Simulation summary

According to DFT-PBEsol, hexagonal sodium antimonide has a lowest Γ-point phonon frequency excluding acoustic modes (imaginary reported as negative) of 46.10 cm^-1. According to MS2, MgZr3N (space group Pmmm) has a DOS near EF (about ±0.2 eV) of 0.546 states/eV per atom. According to DFT-r2SCAN, ordered Cs0.5K0.5H (space group R3m, rhombohedral) has a ρ of 2.687 g/cc, an avg. NN distance rNN of 2.939 Å, an a of 4.138 Å, a c lattice constant of 21.75 Å and an avg. NN distance at the K site (6 neighbors) of 2.891 Å. According to r²SCAN+D3(BJ)-ATM, CsMg2GaSe4 (space group I-42m, tetragonal) has a harmonic average of the effective mass of holes over crystal directions of 0.766 m₀. At the revPBE0 level, CdBe3SeTe3 (space group R3m, rhombohedral) (at 2 GPa) shows a cell volume per atom of 23.4 Å³/atom. According to optB88-vdW, TaPd6Sb (space group P4/mmm, tetragonal) has a cell volume per atom of 16.2 Å³/atom. According to DFT-PBEsol, BaZnO2 (barium zincate) (space group Cmcm, orthorhombic) (-0.5% biaxial strain in the (001) plane) has an E_strained − E_unstrained of 0.729 meV per atom and an average in-plane stress (tensile positive) of -1.170 GPa. According to DFT (LDA), CuAsTe (space group Pmn21) has a DOS near EF (about ±0.2 eV) of 0.419 states/eV per atom. At the HISS+SOC level, Cs2SrF4 (space group I4/mmm, tetragonal) (-1% biaxial strain in the (001) plane) shows a cell volume per atom of 23.7 Å³/atom. According to DFT-r2SCAN, B1 aluminum nitride (-3.6% biaxial strain in the (001) plane, other dimensions held) has an E_strained − E_unstrained of 48.96 meV per atom and an average in-plane stress (tensile positive) of -29.24 GPa. At the MACE-MPA-0 (machine-learned potential) level, ScPtAs (space group F-43m, cubic) shows a vL (polycrystal) of 4.271 km/s, a transverse acoustic velocity vT in polycrystalline form of 1.915 km/s and a Debye characteristic temperature from elastic data of 239.6 K. According to PET-MAD-S 1.6 (machine-learned potential), In2AlN3 (space group P-3m1, trigonal) (+0.8% biaxial strain in the (0001) plane) has a cell volume per atom of 11.3 Å³/atom. According to LDA (VWN), In3BN4 (space group P-43m) (at 9 GPa) has a DOS near EF (about ±0.2 eV) of 0.032 states/eV per atom. According to PET-OMat-S (machine-learned potential), ZrRh2Cu (space group P4/mmm, tetragonal) has a ΔEf of -0.61 eV per atom. According to DFT-HSE06, Cu2SnTe3 (space group Imm2) (-1.6% biaxial strain in the (001) plane) has a cell volume per atom of 28.6 Å³/atom. According to DFT-PBEsol, ordered Li0.5K1.5S (space group P-4m2, tetragonal) has an electron band mass of 0.36 m₀.